DFT results

Experimentally, MnTe (hexagonal, P63/mmc) has a Debye temperature of 160 K. Within r2SCAN+rVV10, MnTe in F-43m is found to have a highest phonon frequency of 218 cm-1, a mean phonon frequency of 128 cm-1, a Debye temperature of the mean phonon frequency of 245 K, a widest phonon gap of 54 cm-1, a zero point energy of 23.7 meV/atom and an isochoric specific heat at 298 K of 0.263 J/(g K).

Within r²SCAN, YPS in Pnma (at 300 K) is found to have a lattice thermal conductivity (a) of 7.1 W/(m K), a lattice thermal conductivity (b) of 8.8 W/(m K) and a lattice thermal conductivity (c) of 3.6 W/(m K).

Within HSE06+SOC, positive charge carriers (holes) in LaPdSb in #194 is found to have a Seebeck coefficient at 600 K (doping 1e+18 per cm³) of -13 μV/K, a Seebeck coefficient at 600 K (doping 1e+19 per cm³) of -12 μV/K and a Seebeck coefficient at 600 K (doping 1e+20 per cm³) of 1 μV/K.

Within r2SCAN+U, Li2CrF6 in P21/c is found to have an energy above hull of 0.0 meV/atom and a density of 3.25 g/cm³.

In the lab, Ba3AlAs3 (Cmce) shows a density of 4.87 g/cm³ (orthorhombic, 200 K, from X-ray cell). Ba3AlAs3 in #64 was studied in r2SCAN+rVV10, where its energy above hull equals 0.0 meV/atom, its cohesive energy equals 4.09 eV/atom and its density equals 4.86 g/cm³.

Within r2SCAN+U, α-FeSO4 in Cmcm is found to have a highest mode slope of 5.3 cm-1/GPa, a highest mode Gruneisen parameter of 0.30, a least Gruneisen parameter of modes from 50 cm-1 of 0.0 and a bulk modulus of 68 GPa.

Within r²SCAN, AlTa2O6 in P42/mnm is found to have a highest mode slope of 4.7 cm-1/GPa, a highest mode Gruneisen parameter of 1.44, a least Gruneisen parameter of modes from 50 cm-1 of -5.0 and a bulk modulus of 258 GPa.

Within r²SCAN, Sc3IrZn3Ge2 in P-62m is found to have a plasma energy (a) of 3.1 eV and a plasma energy (c) of 3.2 eV.

Electrons in BaAu2Se2 in I41/amd was studied in HSE06+SOC, where its Seebeck coefficient at 600 K (doping 1e+18 per cm³) equals -540 μV/K, its Seebeck coefficient at 600 K (doping 1e+19 per cm³) equals -343 μV/K, its Seebeck coefficient at 600 K (doping 1e+20 per cm³) equals -159 μV/K and its Seebeck coefficient at 600 K (doping 1e+21 per cm³) equals -49 μV/K.

Within HSE06+SOC, electron transport in Rb2(N3)I in #127 is found to have a Seebeck coefficient at 300 K (doping 1e+18 per cm³) of -494 μV/K, a Seebeck coefficient at 300 K (doping 1e+19 per cm³) of -298 μV/K, a Seebeck coefficient at 300 K (doping 1e+20 per cm³) of -124 μV/K and a Seebeck coefficient at 300 K (doping 1e+21 per cm³) of -27 μV/K.

Mn5O8 in #12 (at 600 K) was studied in r2SCAN+U, where its frequency below which heat is carried (50%) equals 87 cm-1 and its frequency below which heat is carried (90%) equals 272 cm-1.

Within r²SCAN, kyanite (Al2SiO5) in #2 is found to have a percent change of axes for 1 percent of volume (a) of 0.35, a percent change of axes for 1 percent of volume (b) of 0.34 and a percent change of axes for 1 percent of volume (c) of 0.30.